First-principles data

adsorbed Hf(HI)(NH)I$_2$ on Hf/N-terminated HfN(100); rev-vdW-DF2 (remark: the program warned about an electronic state); shortest Hf–N bond length between adsorbate and surface 2.15 Å; shortest bond from adsorbate Hf to surface Hf 3.08 Å; shortest I–Hf bond length between adsorbate and surface 2.97 Å; shortest N–Hf bond length between adsorbate and surface 2.10 Å; max. Hf-I bond length (adsorbate) 3.02 Å; adsorbate I–H bond length 1.86 Å